formula  symmetry  case  method  quadrupole coupling eQVzz/h of ¹¹⁵In [MHz]  net spin on the atom (in its Voronoi cell) [electrons]
bixbyite In2O3  Ia-3  Hf on In's site next to Mg on In's site, charge +1, spin 1/2, on the In site with 6 O at a mean 2.18 Å and the In site with 6 O at a mean 2.19 Å, about C1 symmetry, nucleus: In with 6 O at 2.12 to 2.29 Å, 2.29 Å from the atom with the most spin  PBEsol on HSE06 geometries  154  -0.004